1. Na<sub>3</sub>Pu<sub>2</sub>SbSe<sub>6</sub> [C2/m]: r2SCAN+rVV10 shifted to the HSE06 gap theoretical onset above band gap 0.19 eV, onset of direct absorption at 10 per μm 3.83 eV, efficiency of an ideal solar cell 0.5 μm thick by direct absorption 11.5 %
2. Co<sub>3</sub>Al [Cmcm]: r2SCAN+SOC magnetic anisotropy constant 0.21 MJ/m³, magnetic anisotropy energy 0.020 meV per magnetic atom, magnetic anisotropy field 0.42 T, magnetic hardness parameter 0.41, bound on the energy product 282 kJ/m³
3. Mg<sub>4</sub>TiN<sub>4</sub> [P-1], Tm<sub>Mg</sub> center, Wyckoff 2i, x = 0.25, y = 0.74, z = 0.5, growth conditions giving the defect its lowest formation energy: r2SCAN with HSE06 band edges (remark: further charges may be stable) formation energy with Fermi level in mid gap -0.13 eV
4. CrB (chromium monoboride) [Pnma]: r2SCAN+SOC orbital moments (spins along [−0.61 1 0], Cr) -0.010 μB